{"compound": "Ni3O4 spinel", "system": "8 GPa", "method": "r²SCAN+rVV10", "average DOS within approximately ±0.4 eV of the Fermi level [states/eV per atom]": 0.352, "largest single-site spin moment (m_max) [Bohr magnetons]": 1.652}
{"compound": "tantalum titanium carbide (Ta2TiC3)", "space_group": "C2/m", "system": "uniaxial ε_[100] = -4.5%, ε_⊥ = 0", "method": "PBEsol", "average DOS within approximately ±0.4 eV of the Fermi level [states/eV per atom]": 0.285, "ΔE vs. the undeformed cell [meV atom⁻¹]": 52.19, "stress along the uniaxial loading direction (positive for tension) [GPa]": -37.99}
{"compound": "molybdenum vanadium selenide (MoV3Se8)", "space_group": "C2/m", "method": "PBEsol", "average DOS within approximately ±0.4 eV of the Fermi level [states/eV per atom]": 0.611, "spin polarization near the Fermi level [%]": 3.91, "largest single-site spin moment (m_max) [Bohr magnetons]": 1.131}
{"compound": "GeWO5", "space_group": "Pmm2", "system": "constrained to the SnWO5 lattice", "method": "PBEsol", "remark": "doubtful", "average DOS within approximately ±0.4 eV of the Fermi level [states/eV per atom]": 0.139}
{"compound": "CoNi3Si8", "space_group": "Cmmm", "method": "r2SCAN", "average DOS within approximately ±0.4 eV of the Fermi level [states/eV per atom]": 0.157}
{"compound": "Si8CGe7", "space_group": "Amm2", "system": "uniaxial ε_[100] = +2%, ε_⊥ = 0", "method": "LDA", "average DOS within approximately ±0.4 eV of the Fermi level [states/eV per atom]": 0.073}
{"compound": "chromium tantalum niobium carbide (Cr3TaNb2C6)", "space_group": "P-6", "method": "optB88-vdW", "average DOS within approximately ±0.4 eV of the Fermi level [states/eV per atom]": 0.443}
{"compound": "Li7Pb2", "space_group": "Cmmm", "system": "+0.75% uniaxial strain along [100]", "method": "r2SCAN", "average DOS within approximately ±0.4 eV of the Fermi level [states/eV per atom]": 0.175}